| Crystal | Symmetry | System | Functional | Remark | Electron affinity [eV] | observed |
|---|---|---|---|---|---|---|
| fluorite-type BaCl2 | - | (111) slab, 4.3 Å film | DFT (PBE) | - | 2.0 | - |
| 3R-CuLaO2 | - | (11-20) slab, 7.6 Å film | DFT (r2SCAN) | - | 1.4 | - |
| Zn2CdTe3 | P3m1 | (11-20) slab, 6.7 Å film | HSE06@PBE | - | 3.4 | - |
| SrCdSnH2 | P3m1 | (11-20) surface, 14.2 Å film | DFT (r2SCAN) | - | 3.7 | - |
| AlCl3 | C2/m | sheet, 2 layers | hybrid DFT (HSE06) | - | 2.0 | - |
| HgCdTe2 | P3m1 | (11-20) slab, 4.6 Å film | DFT (PBE) | - | 3.3 | - |
| AlTlSSe | R3m | (11-20) slab, 7.3 Å film | DFT (PBEsol) | - | 4.4 | - |
| AlBN2 | - | free-standing 2D crystal | DFT-LDA | - | 2.2 | - |
| AlInPSb | P3m1 | (11-20) slab, 8.5 Å film | DFT (PBE) | - | 3.9 | - |
| AlGaB2N4 | P3m1 | (11-20) slab, 4.3 Å film | AM05 | - | 3.3 | - |
| ZnYPO | R-3m | (11-20) slab, 5.8 Å film | DFT (PBEsol) | - | 3.1 | - |
| In3GaSe3S | Pm | sheet, 1 layer | PBE+D3(BJ) | doubtful | 4.2 | - |
| tetragonal HfO2 | - | (100) slab, 3.6 Å film | rev-vdW-DF2 | - | 2.5 | HfO2 (phase not stated): electron affinity = 2.5 eV |
| rhombohedral BiI3 | R-3 | sheet, 1 layer | HSE06+D3(BJ) | - | 3.8 | - |
| Al2InSe2S | - | free-standing 2D crystal | HSE06@PBE | doubtful | 3.6 | - |
| Mo3Te5Se | - | free-standing 2D crystal | DFT (PBEsol) | doubtful | 3.9 | - |